Simulation summary

| compound | case | theory | remark | ΔE_seg of the lowest-energy segregation site vs. the most stable bulk Ir site (negative = favourable) [eV] |
|---|---|---|---|---|
| ruthenium at a Σ5 coincidence-site-lattice symmetric tilt boundary in fcc Ir, (310) plane and [001] tilt axis | solute coverage of 1.07 nm⁻² | GGA-PBEsol | the same calculation in r2SCAN missed its lab check | -0.06 |